| Formula | System | Theory | Remark | Shift of the top interface's electron barrier from the stoichiometric interface's [eV] |
|---|---|---|---|---|
| shorted FeCAP made of (001)-oriented Pca21 Hf0.5Zr0.5O2 and Mo(110) electrodes | 8 cation planes thick, ordered alloy, bcc Mo strained to fit the film, abrupt single-domain model, polarization counted from cubic fluorite, with 1/2 O removed and 1/2 N added for each outermost cation at its top interface, polarized toward the top interface | LDA on r2SCAN+rVV10 geometries | not checked against measurements | -0.03 |